First-principles data

Task: estimate the r2SCAN+rVV10 with HSE06 band edges result for interstitial H in Cu2MgSiTe4 [I-42m] (in the growth that favours it most).
Answer: defect formation energy of the +1 charge state for EF at the valence band edge 1.28 eV and defect formation energy of the -1 charge state for EF at the valence band edge 2.25 eV

Q: What does r2SCAN+rVV10 with HSE06 band edges give for a substitutional dysprosium impurity at the calcium site in CaAgSbTe3 [P2_1/m, no. 11] (in the growth that favours it most)?
A: The defect formation energy of the +1 charge state for EF at the valence band edge is -0.25 eV and the defect formation energy of the -1 charge state for EF at the valence band edge is 1.79 eV.

Q: What does r2SCAN+rVV10 with HSE06 band edges give for a native selenium interstitial in ordered Cd0.5Zn0.5Se [R3m, no. 160] (in the growth that favours it most)?
A: The defect formation energy of the +2 charge state for EF at the valence band edge is 1.62 eV, the defect formation energy of the +1 charge state for EF at the valence band edge is 1.28 eV, the defect formation energy of the 0 charge state for EF at the valence band edge is 1.51 eV and the defect formation energy of the -1 charge state for EF at the valence band edge is 3.96 eV.

Q: What does r2SCAN with HSE06 band edges give for a substitutional zinc impurity at the yttrium site in bixbyite Y2O3 (site 24d at 0.28 0 0.25, in the growth that favours it most)?
A: The defect formation energy of the +3 charge state for EF at the valence band edge is 0.54 eV, the defect formation energy of the +1 charge state for EF at the valence band edge is 1.88 eV, the defect formation energy of the 0 charge state for EF at the valence band edge is 2.52 eV and the defect formation energy of the -1 charge state for EF at the valence band edge is 3.95 eV.

Q: What does r2SCAN with HSE06 band edges give for La on Sr's site in Sr2(CN2)Cl2 [C2/m] (in the growth that favours it most)?
A: The defect formation energy of the +1 charge state for EF at the valence band edge is -2.72 eV, the defect formation energy of the 0 charge state for EF at the valence band edge is 1.83 eV, the defect formation energy of the -1 charge state for EF at the valence band edge is 6.11 eV, the defect formation energy of the -2 charge state for EF at the valence band edge is 11.76 eV and the defect formation energy of the -3 charge state for EF at the valence band edge is 17.89 eV.

Q: What does r2SCAN with HSE06 band edges give for a substitutional phosphorus impurity at the silicon site in sillimanite (Al2SiO5) (in the growth that favours it most)?
A: The defect formation energy of the +1 charge state for EF at the valence band edge is -3.19 eV, the defect formation energy of the 0 charge state for EF at the valence band edge is 2.17 eV and the defect formation energy of the -1 charge state for EF at the valence band edge is 7.90 eV.

Task: estimate the r2SCAN with HSE06 band edges result for a hydrogen interstitial defect in Ta2Pd3Se8 (tantalum palladium selenide) [Pbam, no. 55] (in the growth that favours it most) (remark: further charges may be stable).
Answer: defect formation energy of the +1 charge state for EF at the valence band edge 0.60 eV

Task: estimate the r2SCAN with HSE06 band edges result for a gallium-on-aluminum antisite defect in chalcopyrite Ga0.5Al0.5As (in the growth that favours it most).
Answer: defect formation energy of the 0 charge state for EF at the valence band edge -0.01 eV